First-principles data

Formula & Symmetry & Functional & Result \\
\hline
orthorhombic Sc$_{7}$Ir$_{2}$Se$_{2}$ & Imm2 & r2SCAN & maximum ρλ over the transport axes 180 ×10⁻¹⁶ Ω m² \\
La3Ta2N6 & I4/mmm & r2SCAN & maximum ρλ over the transport axes 739 ×10⁻¹⁶ Ω m² \\
Sc2Ni2Au & P4/mbm & r2SCAN & maximum ρλ over the transport axes 12.3 ×10⁻¹⁶ Ω m² \\
trigonal Y$_{3}$AgIn$_{2}$ & P$\bar{3}$m1 & r2SCAN & maximum ρλ over the transport axes 35.8 ×10⁻¹⁶ Ω m² \\
trigonal Pt$_{7}$Cu$_{2}$ & P$\bar{3}$1m & r2SCAN & maximum ρλ over the transport axes 8.11 ×10⁻¹⁶ Ω m² \\
orthorhombic Ca$_{3}$Pd$_{2}$Au & Cmmm & r2SCAN & maximum ρλ over the transport axes 20.1 ×10⁻¹⁶ Ω m² \\
Ca3Rh2Zn & R-3c & r2SCAN & maximum ρλ over the transport axes 43.4 ×10⁻¹⁶ Ω m² \\
orthorhombic HfV$_{2}$Mo & Immm & r2SCAN & maximum ρλ over the transport axes 17.7 ×10⁻¹⁶ Ω m² \\
Sr4Fe3O10 & I4/mmm & r2SCAN+U & maximum ρλ over the transport axes 551 ×10⁻¹⁶ Ω m²; charge-current spin polarization P$_{j}$ 100 % \\
Rb4Au7Sn2 & R-3m & r2SCAN & maximum ρλ over the transport axes 57.2 ×10⁻¹⁶ Ω m² \\
Ca2Zn2Sn & Cmmm & r2SCAN & maximum ρλ over the transport axes 36.4 ×10⁻¹⁶ Ω m² \\
rhombohedral Nb$_{2}$W$_{3}$Mo$_{2}$ & R$\bar{3}$m & r2SCAN & maximum ρλ over the transport axes 10.0 ×10⁻¹⁶ Ω m² \\
hexagonal La$_{2}$Pd$_{6}$P$_{3}$ & P$\bar{6}$2m & r2SCAN & maximum ρλ over the transport axes 28.9 ×10⁻¹⁶ Ω m² \\
tetragonal Ba$_{2}$Au$_{7}$Ga & P$\bar{4}$m2 & r2SCAN & maximum ρλ over the transport axes 47.4 ×10⁻¹⁶ Ω m² \\
tetragonal Sc$_{5}$Mg$_{2}$Ag$_{2}$Zn & P4/mbm & r2SCAN & maximum ρλ over the transport axes 26.0 ×10⁻¹⁶ Ω m² \\
Y5Te7 & C2/m & r2SCAN+rVV10 & maximum ρλ over the transport axes 258 ×10⁻¹⁶ Ω m² \\
rhombohedral Mg$_{3}$Cu$_{2}$ & R$\bar{3}$ & r2SCAN & maximum ρλ over the transport axes 14.1 ×10⁻¹⁶ Ω m² \\
hexagonal Zr$_{4}$BiAsP$_{2}$ & P$\bar{6}$m2 & r2SCAN & maximum ρλ over the transport axes 67.7 ×10⁻¹⁶ Ω m² \\
orthorhombic La$_{2}$FeSi$_{3}$ & Fmmm & r2SCAN & maximum ρλ over the transport axes 123 ×10⁻¹⁶ Ω m² \\
orthorhombic Sc$_{2}$Pt & Pnma & r2SCAN & maximum ρλ over the transport axes 36.0 ×10⁻¹⁶ Ω m² \\
hexagonal Yb$_{2}$Ni$_{12}$As$_{7}$ & P$\bar{6}$ & r2SCAN & maximum ρλ over the transport axes 28.9 ×10⁻¹⁶ Ω m² \\
tetragonal Ca$_{7}$Ni$_{4}$Sn$_{13}$ & P4/m & r2SCAN & maximum ρλ over the transport axes 47.2 ×10⁻¹⁶ Ω m² \\
La6Ag2CN & P21/c & r2SCAN & maximum ρλ over the transport axes 28.1 ×10⁻¹⁶ Ω m² \\
ScHf2TiP4 & P2/m & r2SCAN & maximum ρλ over the transport axes 33.1 ×10⁻¹⁶ Ω m² \\
tetragonal Nb$_{2}$MoCu & P4/mmm & r2SCAN & maximum ρλ over the transport axes 9.72 ×10⁻¹⁶ Ω m² \\
tetragonal Nb$_{2}$PtAl & P4/mmm & r2SCAN & maximum ρλ over the transport axes 12.5 ×10⁻¹⁶ Ω m² \\
monoclinic CoU$_{2}$S$_{5}$ & C2/c & r2SCAN & maximum ρλ over the transport axes 206 ×10⁻¹⁶ Ω m²; charge-current spin polarization P$_{j}$ 100 % \\
La2MgAl3 & R-3m & r2SCAN & maximum ρλ over the transport axes 22.2 ×10⁻¹⁶ Ω m² \\
hexagonal LaRhPt & P$\bar{6}$m2 & r2SCAN & maximum ρλ over the transport axes 87.9 ×10⁻¹⁶ Ω m² \\
LaYCuSi3 & Fmmm & r2SCAN & maximum ρλ over the transport axes 34.1 ×10⁻¹⁶ Ω m² \\
tetragonal Co$_{2}$Ni & I4$_{1}$/amd & r2SCAN & maximum ρλ over the transport axes 9.48 ×10⁻¹⁶ Ω m²; charge-current spin polarization P$_{j}$ 65 % \\
Ag2Pt3Se8 & C2/m & r2SCAN & maximum ρλ over the transport axes 107 ×10⁻¹⁶ Ω m² \\